Crystal, Symmetry, Functional, Bulk modulus [GPa]
Zr3C, "Immm, no. 71", MACE-MPA-0 (machine-learned potential), 103
Ti2Zn3Ga, "Pmm2, no. 25", PBEsol, 122
Be5Zr, "P6/mmm, no. 191", r2SCAN, 129
AgCu6Ge, "P-6m2, no. 187", PBEsol, 151
RbKAuAs, P21/m, MACE-MPA-0 (machine-learned potential), 19
stannite-type Cu2HgSiTe4, -, PBEsol, 56
Cd3SnS3Se, R3m, PET-OMAD-S (machine-learned potential), 69
HfCu3S4, "I-42m, no. 121", PBEsol, 87
AgCo2Al3, P4/mmm, PET-OMAD-S (machine-learned potential), 141
WMoRu4Rh2, "Amm2, no. 38", PET-OMAD-S (machine-learned potential), 295
KNa2Au3Sb2, "R-3m, no. 166", PBEsol, 30
Ir2Cu2Ni, "C2/m, no. 12", PET-OMat-S (machine-learned potential), 217
TiIr2, "Cmmm, no. 65", PBEsol, 293
Na4Be4AsP3, "Imm2, no. 44", HSE06, 53
YScC, "P2/m, no. 10", PET-OMat-S (machine-learned potential), 64
In2Ga2N3As, "P3m1, no. 156", PBEsol, 115